crystal  symmetry  case  method  remark  result
cuprite cuprous oxide  -  hydrogen at an interstitial site, net spin 1 μB at charge 0 and 0 μB at charge -1, in a metastable form at charge 0  HSE  one vibration describes it poorly; such barriers missed their lab check, and real ones can be far lower  Marcus capture barrier (electron capture at charge 0) 0.41 eV; Marcus capture barrier (hole capture at charge -1) 0.34 eV
gallium phosphide (GaP)  -  cerium on the gallium site  G0W0 from r2SCAN + r2SCAN relaxation energies  less sure for a partly filled d or f shell; a doubtful quasiparticle; not converged with the cell's size; not checked against measurements  transition level above valence band (+1/0) 0.64 eV
gas-phase reaction Hf(CH3)2Cp2 + HOSiH2OSiH2OH → Hf(OSiH2OSiH2OH)(CH3)2Cp + CpH  -  path: direct proton transfer from the second OH; second reactant: a molecular model of a pair of neighbouring silanols; surface modeled: silica  transition-state theory with Eckart tunneling on r2SCAN-D4//ωB97X-D3(BJ)  not checked against measurements; part of the path wasn't followed, so the barrier may be higher  log10 of the rate constant in cm³ molecule⁻¹ s⁻¹ (100 °C, high-pressure limit) -21.5; log10 of the rate constant in cm³ molecule⁻¹ s⁻¹ (200 °C, high-pressure limit) -20.7; log10 of the rate constant in cm³ molecule⁻¹ s⁻¹ (300 °C, high-pressure limit) -20.2; log10 of the rate constant in cm³ molecule⁻¹ s⁻¹ (400 °C, high-pressure limit) -19.8
cadmium telluride (CdTe)  -  arsenic–indium complex (As_{Te}–In_{Cd}), charge 0, atom: In with 1 As at 2.59 Å and 3 Te at 2.87 Å, part of the defect  PBEsol ΔSCF on r2SCAN geometries  such values missed their lab check, which had only other elements  core-level In 3d binding-energy shift (relative to In on Cd's site at charge +1) -0.52 eV
ScAl  Pm-3m  bound S–vacancy pair, with the vacancy on the Sc site,, S next to 7 Sc and 3 Al, one Al atom moved from its own site to a site of Sc  r2SCAN+rVV10 on rescaled r2SCAN geometries  not checked against measurements  binding energy of interstitial S to the vacancy (positive if they attract, without zero-point energy) 0.58 eV; binding energy of interstitial S to the vacancy (positive if they attract, with zero-point energy from r2SCAN) 0.61 eV
gas-phase dissociative electron attachment e⁻ + Ru(CO)4(py) → Ru(CO)3(py)⁻ + CO  -  py: pyridine  PBE0-D3(BJ)//ωB97X-D3(BJ)  not checked against measurements  thermochemical threshold energy at 0 K 0.13 eV
amorphous In-Zn oxide (In:Zn = 1:5)  -  Zn atom (bonded to 4 O; 2.62 Å from the defect) at interstitial H (charge +1; as a hydroxyl; nearest metals Zn at 2.4 Å, Zn at 2.6 Å, Zn at 2.6 Å, Zn at 2.8 Å and Zn at 2.9 Å)  LAK on r2SCAN geometries  such values missed their lab check; a learned potential made the glass; includes a lasting rearrangement of the glass  quadrupole coupling C_Q of ⁶⁷Zn 23.6 MHz
pristine Mo(110)  -  ordered monolayer of the phosphonic acid C6H2F5O3P (R-PO(OH)2 → RPO3H* + ½ H2, R = pentafluorophenyl)  optB88-vdW on rev-vdW-DF2 geometries  not checked against measurements; a small difference, which magnifies errors  reaction energy per added molecule (on going from 2.86 to 3.58 per nm², negative if favourable) -3.9 eV; reaction energy per added molecule (on going from 3.58 to 4.09 per nm², negative if favourable) -4.8 eV
S diffusion in bulk hcp Ru  -  -  GGA-PBEsol  the same calculation in r2SCAN missed its lab check  activation energy including any defect formation 3.23 eV
dinickel silicide (Ni2Si)  Pnma  platinum diffusing by the vacancy mechanism, on Ni's site, paired with a vacancy of Ni, axes b < a < c  PBEsol on r2SCAN geometries  the same calculation in r2SCAN missed its lab check  activation energy of diffusion at a fixed vacancy concentration 1.19 eV
α-quartz SiO2(10-10) with 7.6 vicinal silanols per nm²  -  C atom (bonded to 3 H and Al; C-Al 1.97 Å) of intact adsorbed AlMe3, coverage 0.76 per nm²  HSE06 ΔSCF on r2SCAN+rVV10 geometries  not checked against measurements  core-level C 1s binding-energy shift (relative to C bonded to 3 H and Al in gaseous AlMe3) -1.14 eV
parallel-aligned 2L GaSe under interlayer sliding from AbbA-BccB to AbbA-CaaC stacking  -  under a vertical pressure of 8 GPa, sites lettered from the bottom, anions in capitals  HSE06-D3(BJ) on r2SCAN+rVV10 geometries  not checked against measurements  change in the electrostatic potential step (vacuum above minus below) 106.7 mV; switchable 2D polarization (half the magnitude of the change in the vertical dipole per area) 0.472 pC/m
GaAlAs2 (P-4m2) with a substitutional Zn concentration of 3.4×10²⁰/cm³ (3.12% of Al lattice sites)  -  ordered alloy, periodic array of neutral dopants, at the undoped r2SCAN lattice, no spin-orbit coupling  LAK on r2SCAN geometries  the same calculation in HSE06 missed its lab check  rise of the absorption edge 0.094 eV; optical effective mass of the holes 0.507 m_e; unscreened plasma energy 0.965 eV
cluster of 3 Nb atoms on the bare InP(110) surface  -  lowest form found, including any reaction with the surface  rev-vdW-DF2  the same calculation in r2SCAN+rVV10 missed its lab check; an atom lies within the surface; it reacts with the surface, and a lower structure may well be missing; the program warned about an electronic state  binding energy per atom against free atoms (positive if bound) 6.77 eV
amorphous InGaZnO4 with 6.9 OH per nm²  -  band of the O-H stretch of OH bonded to Al (one mode per cell) at the reacting site after the step O-AlMe(OiPr)* + H2O → O-Al(OH)(OiPr)* + CH4 (earlier: AlMe2(OiPr) monomer binds at O-H and loses Me as CH4), 1.2 nm² cell  GGA-PBEsol  not checked against measurements; one small patch, and a learned potential made the glass; the product may have lower forms  infrared intensity (per cell, field normal to the surface) 19 km/mol
H3O⁺-assisted cleavage of the Mo–N bond in MoO2(OH)-NHMoO2OH (a model cluster for the oxidized molybdenum nitride surface) by HF in water  -  3 further explicit waters, etchant at 1 mol/L, its parts already together, a path on which the metal first binds the new group  LC-ωPBE-D3(BJ)/SMD//B3LYP-D4  this method missed its lab check; the change with temperature is unreliable; the metal has fewer neighbors than in many solids, so may react far more easily than its film; the metal may hold too few waters; ωB97M-V's barriers on metals are below measured ones; forms with a further bridge, which can be much lower, were left out  log10 of the Eyring rate per bond in s⁻¹ (80 °C, 1 mol/L of preassociated etchant) 7.1
reaction Ni(CH2CHCH2)(Cp)* + H* → Ni(Cp)* + CH3CHCH2* on Al-terminated Ni2Al3(10-11)  -  -  r2SCAN+rVV10//rev-vdW-DF2  the same calculation in rev-vdW-DF2 missed its lab check; only an estimate, as no saddle converged  activation barrier from the separately adsorbed reactants 1.15 eV
amorphous In-Ga-O with In:Ga = 1:1  -  O atom (neighbours Ga at 1.88 Å (which has 4 O), In at 2.04 Å (4 O), In at 2.18 Å (5 O); 2.31 Å from the defect) at an O vacancy holding one H (charge +1; as H on metal; the missing O was bonded to 3 In and 1 Ga; nearest metals In at 2.0 Å, In at 2.1 Å, Ga at 2.4 Å, In at 2.6 Å and In at 3.8 Å)  LAK on r2SCAN geometries  such values missed their lab check; a learned potential made the glass  quadrupole coupling C_Q of ¹⁷O 5.94 MHz; field-gradient asymmetry η 0.06
the reaction Ti(CH3)Cl3* + AlH2* → Ti(CH3)Cl2* + AlH2Cl* on Al-terminated Al3Ti(110)  -  -  optB88-vdW//rev-vdW-DF2  this method puts whole depositions too far uphill  reaction energy (each species adsorbed separately) 0.09 eV
hydroxylated wz-ZnO(0001) (5.6 μ-OH nm⁻²)  -  O atom (in HO2; bonded to O, and to Zn of the surface; accepting an H bond from O) of reacted H2O2 (split into HO2 (on Zn) and H (on O)), coverage 0.92 per nm²  HSE06 ΔSCF on r2SCAN+rVV10 geometries  the slab has an unscreened polarization field; the slab's own field lowers the top's lines by roughly 0.2 eV against the substrate's; other products may be lower; less sure, as electrons probably drifted into a level that the hole pulls down  core-level O 1s binding energy (from the vacuum level of the adsorbate-free surface, calibrated to one measured line) 534.71 eV; core-level O 1s binding-energy shift (relative to the substrate's own line) 1.60 eV
aluminum- and yttrium-doped HfO2 in the nonpolar Pbcn o-phase (3.12% and 3.12% of cation sites, respectively) with a compensating oxygen deficiency of 1.56% of the O sites  -  stress-free, one quasi-random Hf30AlYO63 cell  r2SCAN+rVV10  -  mean Bader charge of Al 2.58 e; mean Bader charge of Hf 2.73 e; mean Bader charge of Y 2.26 e; mean Bader charge of O -1.38 e
clean Si(001)-2×1  -  gain peak (mostly the Si-H stretch of SiH bonded to three Si) in the infrared difference spectrum (after less before, reacting groups only, field normal to the surface, 20 cm-1 line width) of the step SbH3(g) → SbH2* + H* (at the two atoms of one dimer (bare Si and bare Si)), 2.4 nm² cell  r2SCAN+rVV10  not checked against measurements; the product may have lower forms  infrared intensity gained (per cell, as that of one line of the same height) 11 km/mol
amorphous Ga-Zn-O with Ga:Zn = 1:1  -  Ga atom (neighbours O at 1.83, 1.85, 1.93, 1.99 and 2.18 Å; nearest metal Zn at 2.94 Å; 4.87 Å from the defect) at an O vacancy holding one H (charge 0; as H on metal; the missing O was bonded to 3 Ga; nearest metals Ga at 1.9 Å, Ga at 2.0 Å, Ga at 2.4 Å, Zn at 2.9 Å and Zn at 3.4 Å)  r²SCAN  not checked against measurements; a learned potential made the glass; it may ionize in a larger cell; this method's Ga and In couplings were 30 to 70% too small in two measured radicals; the isotropic part lacks core polarization; this form is never the stable one in HSE06  isotropic ⁶⁹Ga hyperfine coupling 90.6 MHz; principal ⁶⁹Ga hyperfine value (smallest in size) 89.7 MHz; principal ⁶⁹Ga hyperfine value (middle in size) 90.0 MHz; principal ⁶⁹Ga hyperfine value (largest in size) 92.0 MHz
Ag migration along the coincidence-lattice interface of Cu(111) with Si-terminated 3C-SiC(111)  -  matched at 13:9 surface cells, rotated by 13.9°, SiC strained by -1.4% and -1.4%  GGA-PBEsol  the same calculation in r2SCAN missed its lab check; an idealized interface  energy of the substitutional Ag above the most stable state of Ag there 0.00 eV; energy of the pair of substitutional Ag and a vacancy on Cu sites above the most stable state of Ag there 0.93 eV
H-decorated V_O near the interface between HfO2 and GaN(0001)  -  0.8 Å into the amorphous HfO2 from interface 1, the Ga face, (0001), of GaN against HfO2  HSE  one site in one model; the passivant doesn't stay bonded at the defect  net spin moment (charge state +2) 1 μB; length of the H atom's shortest bond, to O (charge state +2) 0.968 Å; intrinsic atomic orbital (IAO) charge of the H atom (charge state +2) 0.40 e; largest Hirshfeld spin of one atom, on Ga (charge state +2) 0.37 μB
iridium (Ir)  Fm-3m  foreign Mn atom on the (111) crystal face, unreconstructed, with the B step (close-packed, with a triangular microfacet), on the vicinal (332) surface with terraces 12.5 Å wide, one Mn per 8.1 Å of step, with Mn attached to the step as an adatom  GGA-PBEsol  -  magnetic moment of Mn 3.7 μB
Al-O bond breaking by HF(aq) in Al2O3 modeled as an AlCl2(H2O)-OAl(OH)2(H2O) cluster  -  3 further explicit waters, etchant at 1 mol/L, a path on which the metal first binds the new group  ωB97M-V/C-PCM//B3LYP-D4  this method missed its lab check; includes the metal's uptake of water; the metal may hold too few waters; forms with a further bridge, which can be much lower, were left out  Gibbs energy of the reactant complex relative to the separated reactants (25 °C) -61.1 kJ/mol; Gibbs energy of the first transition state relative to the separated reactants (Al-F forms, 25 °C) -7.3 kJ/mol; Gibbs energy of the intermediate relative to the separated reactants (with the bond whole and a new group other than water on the metal, 25 °C) -73.5 kJ/mol; Gibbs energy of the second transition state relative to the separated reactants (Al-O breaks, 25 °C) -34.7 kJ/mol; Gibbs energy of the product complex relative to the separated reactants (25 °C) -60.9 kJ/mol
Ta substituted for Si at the (131) twin boundary in TiSi2 (C54 structure)  -  1.37 solute atoms per nm², with a the shortest axis and c the longest  r²SCAN  not checked against measurements  segregation energy from the same sort of site in bulk TiSi2 (negative if bound) (most stable site) -1.05 eV
ordered Hf0.5Zr0.5O2  P2_1  lithium on the hafnium site, an ordered alloy, with the pure elements as reservoirs  HSE  a hybrid suits this metal reservoir poorly; not checked against measurements  formation energy with Fermi level in mid gap 6.73 eV; most stable charge with Fermi level in mid gap -3 e; formation energy with Fermi level at valence band top (charge +1) 9.66 eV; formation energy with Fermi level at valence band top (charge 0) 10.70 eV; formation energy with Fermi level at valence band top (charge -1) 11.89 eV; formation energy with Fermi level at valence band top (charge -3) 15.33 eV
Pd on Mo's site in free-standing monolayer 2H-MoTe2  -  -  rev-vdW-DF2  such values missed their lab check  transition level above valence band (-1/-2) 1.37 eV; transition level below conduction band (-1/-2) -0.26 eV
F-43m phase of ZnTe with N-for-Te substitution at 6.25% of the Te positions (doping level 1.1×10²¹ cm⁻³)  -  periodic array of neutral dopants, at the undoped r2SCAN+rVV10 lattice, no spin-orbit coupling  LAK on r2SCAN geometries  not checked against measurements  calculated band gap of the undoped host 2.134 eV
initially bare cubic TaN(100), then modified (N replaced by 3 F: 5.2 per nm²)  -  recoil ejection of F from the surface, kick along the outward normal to the F atom, which has 2 F-Ta bonds to the surface and is outermost, 0.77 nm² cell at 0 K, one trajectory after a recoil of 6.396 eV  r2SCAN molecular dynamics  the fragment may still share charge with the slab where its flight was stopped  gain in potential energy (at 6.85 fs) 0.91 eV; gain in potential energy (at 14.51 fs) 2.26 eV; gain in potential energy (at 21.83 fs) 3.16 eV; gain in potential energy (at 31.92 fs) 3.95 eV; gain in potential energy (at 43.36 fs) 4.38 eV; gain in potential energy (at 53.7 fs) 4.53 eV